a-InGaZnO4 model prepared by cooling at 3 K/ps, O atom (of a hydroxyl; neighbours Zn at 1.95 Å (which has 4 O), In at 2.17 Å (4 O); H at 0.984 Å; 0.98 Å from the defect) at interstitial H (charge -1; as a hydroxyl; nearest metals Ga at 2.5 Å, Zn at 2.5 Å, In at 2.6 Å, In at 2.6 Å and Zn at 3.3 Å); HSE06 ΔSCF on r2SCAN geometries (remark: a learned potential made the glass; it may ionize in a larger cell; metals trap two of the electrons, and in HSE06 such forms are almost never as stable as charge +1; without the cell's charged background, about 0.2 eV higher per unit of positive charge); ΔBE(O 1s) relative to the O mean in the defect-free film -0.07 eV
pristine C54 TiSi2(001), surface Ti atom (bonded to H and 8 Si, and to C and Ru of the adsorbate; level with the adsorbate-free surface's top heavy atom; one of 2 alike) beside intact adsorbed RuCp2, coverage 0.64 per nm²; RPBE ΔSCF on r2SCAN+rVV10 geometries (remark: its lab check passed, but had no case like this; the thin slab distorts; the surface is metastable, as it has a lower form; partly dissociated, with a bond stretched by over 18%; its calibration, in a metal, may not carry over); Ti 2p3/2 core-level binding energy relative to EF (calibrated against one experimental peak) 453.88 eV